Computed values

formula	symmetry	case	functional	remark	result
gas-phase dissociation RhCp(C2H4)(CO) → Rh(C2H4)(CO) + Cp	-	-	ωB97M-V//ωB97X-D3(BJ)	not checked against measurements	0 K bond dissociation energy 3.51 eV
amorphous InGaZnO4	-	Zn atom (with a share of the trapped electrons; neighbours O at 1.94, 2.02 and 2.11 Å; nearest metal Ga at 2.58 Å; 1.56 Å from the defect) at an O vacancy holding one H (charge -1; as H on metal; the missing O was bonded to 1 In and 2 Ga; nearest metals Ga at 1.5 Å, Zn at 1.6 Å, Zn at 2.3 Å, Ga at 2.5 Å and Ga at 3.0 Å)	r2SCAN ΔSCF	not checked against measurements; a learned potential made the glass; metals trap two of the electrons, and in HSE06 such forms are almost never as stable as charge +1; without the cell's charged background, about 0.2 eV higher per unit of positive charge	EB(Zn 2p) − ⟨EB(Zn 2p, defect-free film)⟩ -0.15 eV
reaction Mo(N(CH3)2)2* → Mo(CH3NCH2)(N(CH3)2)* + H* on Si-terminated hexagonal MoSi2(10-11)	-	-	rev-vdW-DF2	this method puts whole depositions too far uphill	energy change of the surface reaction, each species adsorbed on its own -0.02 eV
gas-phase reaction Al(C2H5)I2 → AlHI2 + C2H4	-	-	transition-state theory on PBE0-D3(BJ) with Lindemann falloff	the same calculation in ωB97M-V missed its lab check on main-group rates; the saddle lies below the separated products	log10(k/s⁻¹) at 300 °C and 100 Pa N2 -0.6
wurtzite AlN with Ca on 25% of the cation sites and Ti on 25% of the cation sites	-	stress-free, one quasi-random Al24Ca12Ti12N48 cell, single domain	r2SCAN meta-GGA	not checked against measurements	stiffness tensor element c11 247 GPa; stiffness tensor element c12 129 GPa; stiffness tensor element c13 113 GPa; stiffness tensor element c33 197 GPa; stiffness tensor element c44 78 GPa
F occupying the oxygen site in amorphous 4:2:3 In-Ga-Zn oxide	-	charge -1, as a fluoride ion, with two electrons trapped near it, with F bonded to Zn at 2.06 Å, In at 2.13 Å, In at 2.24 Å	r2SCAN meta-GGA	a learned potential made the glass; the ion has left its site, so it's more like an interstitial near a neutral vacancy; in a larger cell the conduction band may take its electrons	harmonic wavenumber of the highest localised defect vibration (host immobilised) 416 cm⁻¹; AIM charge q(F) of that atom -0.80 e
RhSi	Pnma	point defect O_i, minimum-energy configuration, O uptake from O2 gas	RPBE on rescaled r2SCAN geometries	not checked against measurements	solution energy without ZPE correction 0.64 eV; solution energy including r2SCAN zero-point energy 0.68 eV
InGaZnO4 (R3m) containing 1.4×10²¹ cm⁻³ of Si_Ga defects (11.1% of Ga sites)	-	Ga and Zn ordered into separate layers, periodic impurities in the neutral charge state, lattice vectors from r2SCAN before doping, SOC off	LAK on r2SCAN geometries	not checked against measurements	number of delocalised electrons contributed per dopant 1
ZnSe	F-43m	Ag replacing Zn at the coherent twin interface with (111) twin plane, ortho-twin, in the -1 charge state	r2SCAN meta-GGA	-	net atomic charge of Ag from Bader analysis, site nearest the fault plane 0.30 e; dNN(Ag), site closest to fault plane 2.594 Å; Bader charge on Ag in the bulk-like region far from the fault 0.30 e; nearest-neighbor distance of Ag far from the fault 2.591 Å
amorphous Ga-Zn oxide (Ga:Zn = 1:5)	-	O atom (bonded to 4 Zn at 1.92 to 2.20 Å), defect-free, quenched sample 2	LAK on r2SCAN geometries	such values missed their lab check; a learned potential made the glass	¹⁷O C_Q -2.50 MHz
lone lead atom on a free-standing one-layer 1H-MoS2 membrane with a top-side S vacancy dimer	-	as-landed position, atom supplied from below	r2SCAN+rVV10	-	q_Bader(Pb) 1.04 e; site-projected moment of Pb (Hirshfeld scheme) 0.00 μ_B; total magnetization 0 μ_B; nearest-neighbour Pb–S distance 2.67 Å
bare α-Al2O3(0001)	-	ordered monolayer of the thiol C12H10S (R-SH → RS* + H*, R = biphenyl-4-yl, H* on a surface anion), 3.41 molecules per nm², 2 per cell	BEEF-vdW on rev-vdW-DF2 geometries	not checked against measurements	ΔE_rxn per molecule (vs uncoated surface + gas, negative if favourable) -1.56 eV
amorphous Ga2O3	-	O atom (bonded to 3 Ga; 3.73 Å from the defect) at interstitial H (charge -1; as a hydroxyl; nearest metals Ga at 2.4 Å, Ga at 2.5 Å, Ga at 2.5 Å, Ga at 2.6 Å and Ga at 2.7 Å)	HSE06 on r2SCAN geometries	such values missed their lab check; a learned potential made the glass; metals trap two of the electrons, and in HSE06 such forms are almost never as stable as charge +1; includes a lasting rearrangement of the glass	¹⁷O C_Q 5.26 MHz
splitting of the silicon model compound Si(OH)3-SiH3 at the Si-Si bond by H3PO4 in water	-	microsolvated by 3 extra waters, 1 mol/L etchant, associative route	LC-ωPBE-D3(BJ)/SMD//B3LYP-D4	this method missed its lab check; the change with temperature is unreliable	log10(k_Eyring/s⁻¹) per bond at 80 °C with 1 mol/L etchant -5.7; log10(k_Eyring/s⁻¹) per bond at 160 °C with 1 mol/L etchant -4.2
gaseous YH(vinyl)2⁺	-	doublet, rearranged, cation of: hydridodivinylyttrium	ωB97X-D3(BJ)	-	Y partial atomic charge (Hirshfeld) 1.05 e; Y Hirshfeld spin population 0.31
gaseous SiCl3(NSi2H6)	-	name: trichloro(disilylamino)silane	ωB97X-D3(BJ)	-	Hirshfeld (stockholder) charge of the central Si 0.39 e; lowest Hirshfeld partial charge on any Cl atom -0.09 e; most positive Cl net atomic charge by Hirshfeld partitioning -0.07 e; Hirshfeld charge on the disilylamido ligand -0.14 e
the gas-phase dissociation TaO2Br⁺ → TaO2⁺ + Br	-	-	ωB97M-V//ωB97X-D3(BJ)	not checked against measurements	ΔE_diss(0 K) 2.10 eV
unsupported 5-cation-layer ZrO2 (111) slab cleaved from the cubic Fm-3m phase	-	each surface carrying 2 added H2O per 45 Å²	r2SCAN+rVV10	this method missed its lab check; the film left that phase as it relaxed, and what it became depends on the search; the bare film was held to its symmetry	average adsorption energy E_ads per H2O molecule, referenced to the clean slab (negative if favourable) -1.572 eV
In2O3 (cubic, Ia-3) with 6.25% Si occupancy of the In sublattice (1.9×10²¹ cm⁻³)	-	ordered neutral dopants, site CN = 6 (O neighbors), undoped-host lattice (r2SCAN), site sym. -3, w/o SOC	r2SCAN meta-GGA	the same calculation in HSE06 missed its lab check; another form is close in energy, and other methods may prefer it	calculated electron-induced band gap change in the pristine host (jellium model, equal carrier density) -0.041 eV; blue shift of the absorption edge of the undoped host at the same electron concentration in jellium 1.685 eV; electron optical effective mass (undoped host, same electron concentration, jellium background) 0.462 m_0; bare plasma energy of the jellium-doped host at the same electron density 2.39 eV
monoclinic HfO2	-	point defect Mn_Hf, total magnetization (μB): 3 for q = 0, 4 for q = -1	HSE06 hybrid DFT	the host also self-traps holes; such barriers missed their lab check, and real ones can be far lower	classical h⁺ capture barrier (CCD curve crossing, q_initial = -1) 0.14 eV; Marcus barrier for hole capture in charge state -1 0.08 eV
bare Cu(111)	-	reaction [CH3S]* + Ru(tmm)(CO)3 → [CH3S]Ru(tmm)(CO)2* + CO (Ru(tmm)(CO)3 = tricarbonyl(trimethylenemethane)ruthenium) at a full inhibitor layer of methanethiol (bound by MeSH → CH3S* + ½ H2; 6.1 per nm²), less one molecule per cell,, 1.48 nm² cell	r2SCAN+rVV10	an unconfirmed saddle	Ru–S distance between the reacting atoms in the transition state 2.92 Å; Ru–C distance between the reacting atoms in the transition state 2.48 Å
clean (110) surface of NiAl	-	surface Al atom (bonded to 6 Ni and 4 Al, and to W of the adsorbate; 0.1 Å above the adsorbate-free surface's top heavy atom) beside reacted W(CO)6 (split into C5O5W (on Al and Ni) and CO (on Ni)), areal coverage of 1.08 per square nanometer	r2SCAN ΔSCF on r2SCAN+rVV10 geometries	its lab check passed, but had no case like this; its calibration, in a metal, may not carry over; other products may be lower	binding energy Eb of the aluminum 2p3/2 level with respect to the Fermi energy after calibration to one experimental line 72.38 eV
transition state in the aqueous cleavage of the Ge-H bond of Ge(GeH3)2(SiH3)-H (a cluster model of SiGe) by HF	-	3 further explicit waters, etchant at 1 mol/L, direct path with no adduct; at this point: Ge-F forms, Ge-H breaks and H transfer	B3LYP-D4/C-PCM	-	length of the Ge–H bond to the leaving group 1.784 Å; imaginary frequency magnitude 1084 cm⁻¹; bond-forming Ge–F distance 2.131 Å; angle of the bond being formed to the leaving-group bond 176 °
reaction Nb(CH3O)5(g) + SiH4(g) → Nb(CH3O)4(SiH3)(g) + CH3OH(g)	-	-	ωB97M-V//ωB97X-D3(BJ)	-	Eckart-barrier tunneling enhancement factor at the highest saddle point at 100 °C 2.4; Eckart-barrier tunneling enhancement factor at the highest saddle point at 200 °C 1.7; Eckart-barrier tunneling enhancement factor at the highest saddle point at 300 °C 1.5; Eckart-barrier tunneling enhancement factor at the highest saddle point at 400 °C 1.3
interstitial H near the interface of Si3N4 on the polar faces of GaN	-	0.0 Å into the amorphous Si3N4 from interface 2, the N face, (000-1), of GaN against Si3N4, bonded to 1 N at charge +1, bonded to 1 N at charge -1	r2SCAN meta-GGA	one site in one model; shallow levels aren't counted; the defect moves or rebonds away from this site; the H stays a proton, with its electrons on the stack's own atoms	most stable defect charge state with the Fermi energy at the valence-band maximum of GaN 1 e; stable charge state at the CBM of GaN -1 e
gas-phase reaction SnMe(NMe2)3 + HF → SnF(NMe2)3 + CH4	-	-	ωB97M(2)//PBE0-D3(BJ)	not checked against measurements; the barrier from the reactants' complex may be much higher	one-step enthalpic barrier at 298 K, measured from the isolated reactants 89.4 kJ/mol
amorphous mixed oxide of indium, gallium and zinc in the atomic proportions 2:1:1	-	In atom (bonded to 6 O at 2.07 to 2.63 Å), pristine structure from quench run 5	HSE06 on r2SCAN geometries	such values missed their lab check, which had only other elements; a learned potential made the glass	indium-115 quadrupolar coupling C_Q -236 MHz
wurtzite GaN doped with Si (6.25% of cation sites), charge-compensated by cation vacancies (2.08% of cation sites)	-	σ = 0, single SQS configuration, Ga44Si3N48	HSE06 hybrid DFT	not checked against measurements	kt^2 1.7 %
reaction MoH2(EtCp)2(g) + 14 H2O2(g) → Mo(s) + 14 CO2(g) + 24 H2(g)	-	-	CCSD(T) with measured sublimation enthalpies	-	reaction enthalpy at 298 K -38.62 eV
SiO* dissociation to O* and Si* on the Ru(10-15) surface	-	-	rev-vdW-DF2	the saddle has no imaginary mode on a rigid slab	r(O···Si) of the scissile bond in the transition structure 2.89 Å; Bader charge on the adsorbate in the transition state (net) -0.42 e; ZPE difference between transition state and initial state -0.03 eV
Si at the Σ3 (112)[1-10] symmetric tilt grain boundary of bcc W	-	area per solute atom of 0.74 nm²	r2SCAN meta-GGA	not checked against measurements	surface binding energy of the solute relative to a substitutional site in bulk W, negative for binding, at the most stable site on either fracture surface -2.21 eV
wurtzite-type GaN with beryllium substituted on 25% and silicon on 25% of the cation sites	-	σ = 0, single SQS configuration, Ga24Be12Si12N48	r2SCAN+rVV10	not checked against measurements	kt^2 0.7 %